DFT results

When rock-salt GaN with 12.5% of the cations replaced by Ca and 4.17% of the N atoms removed for charge neutrality (stress-free, one quasi-random Ga42Ca6N46 cell) is calculated with HSE06 on r2SCAN+rVV10 geometries (remark: the same calculation in r2SCAN+rVV10 missed its lab check), the relative energy with respect to the wurtzite phase is 585.9 meV per formula unit.
When ZB Ga$_{0.75}$Sc$_{0.25}$N containing 2.08% lutetium (cation basis) (stress-free, one quasi-random Ga35Sc12LuN48 cell) is calculated with PBEsol (remark: not checked against measurements), the relative energy with respect to the wurtzite phase is 51.7 meV per formula unit.
When Al$_{0.67}$Sc$_{0.33}$N:Mg,Hf (2.08 and 2.08 cat%, respectively), layered hexagonal structure with the layers fixed flat (stress-free, one quasi-random Al30Sc16HfMgN48 cell) is calculated with r2SCAN (remark: not checked against measurements), the relative energy with respect to the wurtzite phase is 72.9 meV per formula unit.
When layered hexagonal (held flat) AlN with Ca on 8.33% of the cation sites and V on 4.17% of the cation sites (stress-free, one quasi-random Al42Ca4V2N48 cell) is calculated with HSE06 on r2SCAN+rVV10 geometries (remark: not checked against measurements), the relative energy with respect to the wurtzite phase is 189.4 meV per formula unit.
We ran PBEsol on Ge-doped layered hexagonal GaN with charge-compensating cation vacancies (Ge on 12.5%, vacancies on 4.17% of cation sites), layers held flat (stress-free, one quasi-random Ga40Ge6N48 cell) (remark: not checked against measurements) and found that its relative energy with respect to the wurtzite phase is 401.5 meV per formula unit.
When layered hexagonal (held flat) Ga0.75Sc0.25N with Lu on 12.5% of the cation sites (stress-free, one quasi-random Ga30Sc12Lu6N48 cell) is calculated with r2SCAN+rVV10 (remark: not checked against measurements), the relative energy with respect to the wurtzite phase is 180.1 meV per formula unit.
When GaN:Zn,Ta (16.7 and 8.33 cat%, respectively), layered hexagonal structure with the layers fixed flat (stress-free, one quasi-random Ga36Zn8Ta4N48 cell) is calculated with PBEsol (remark: not checked against measurements), the relative energy with respect to the wurtzite phase is 352.1 meV per formula unit.
We ran PBEsol on rock salt GaN with Zn on 16.7% of the cation sites and Hf on 16.7% of the cation sites (stress-free, one quasi-random Ga32Zn8Hf8N48 cell) (remark: the same calculation in r2SCAN+rVV10 missed its lab check) and found that its relative energy with respect to the wurtzite phase is 499.6 meV per formula unit.
When rock salt ZnO with Mg on 66.7% of the cation sites (stress-free, one quasi-random Mg32Zn16O48 cell) is calculated with r2SCAN (remark: the same calculation in r2SCAN+rVV10 missed its lab check), the relative energy with respect to the wurtzite phase is -79.7 meV per formula unit.
We ran r2SCAN on Ca+Ge co-substituted rocksalt AlN (cation-site fractions: 12.5% Ca, 12.5% Ge) (stress-free, one quasi-random Al36Ca6Ge6N48 cell) (remark: the same calculation in r2SCAN+rVV10 missed its lab check) and found that its relative energy with respect to the wurtzite phase is 447.5 meV per formula unit.
When ZB AlN containing 25% scandium (cation basis) (stress-free, one quasi-random Al36Sc12N48 cell) is calculated with PBEsol (remark: not checked against measurements), the relative energy with respect to the wurtzite phase is 38.7 meV per formula unit.
We ran PBEsol on zinc blende Al0.75Sc0.25N with B on 12.5% of the cation sites (stress-free, one quasi-random Al30Sc12B6N48 cell) (remark: not checked against measurements) and found that its relative energy with respect to the wurtzite phase is 76.7 meV per formula unit.
When hexagonal Zn$_{0.67}$Mg$_{0.33}$O (layered, basal planes fixed flat) with 4.17% Na cation-site occupancy and a compensating O-site vacancy fraction of 2.08% (stress-free, one quasi-random Zn30Mg16Na2O47 cell) is calculated with HSE06 on r2SCAN+rVV10 geometries (remark: not checked against measurements), the relative energy with respect to the wurtzite phase is 50.9 meV per formula unit.
We ran LDA on h-BN-like GaN with 33.3% In substitution on the cation sublattice, layers constrained to be planar (stress-free, one quasi-random Ga32In16N48 cell) (remark: not checked against measurements) and found that its relative energy with respect to the wurtzite phase is 422.4 meV per formula unit.
When h-BN-like GaN with 16.7% Y substitution on the cation sublattice, layers constrained to be planar (stress-free, one quasi-random Ga40Y8N48 cell) is calculated with r2SCAN (remark: not checked against measurements), the relative energy with respect to the wurtzite phase is 364.9 meV per formula unit.
We ran r2SCAN on Ca+V co-substituted rocksalt AlN (cation-site fractions: 4.17% Ca, 2.08% V) (stress-free, one quasi-random Al45Ca2VN48 cell) (remark: the same calculation in r2SCAN+rVV10 missed its lab check) and found that its relative energy with respect to the wurtzite phase is 343.3 meV per formula unit.